the Σ5 (210)[001] symmetric tilt grain boundary in fcc Al (pulled along its normal at 0 K with the lateral lattice held, 32-site bicrystal 4.0 Å across at its narrowest with boundaries 15 Å apart, 450 eV cutoff, strain counted from the clean bicrystal's length) was studied in DFT (r2SCAN), where its distance between the Al-Al neighbours that the load stretches most (at the highest stress) equals 3.71 Å, its radius of the largest void, to the nearest nucleus (at the highest stress) equals 2.5 Å and its largest lateral slip between neighbouring atoms (at the highest stress) equals 0.2 Å.